DFT results

| formula | case | method | quadrupolar coupling constant of ⁹¹Zr [MHz] | spin density integrated over the atom's Voronoi cell [electrons] |
|---|---|---|---|---|
| m-zirconia | Nb(Zr)-Y(Zr), charge +1, spin 1/2, about C1 symmetry, nucleus: Zr with 7 O at 2.07 to 2.19 Å, 2.19 Å from the atom with the most spin | DD-PBE0 on HSE06 geometries | -26.1 | -0.014 |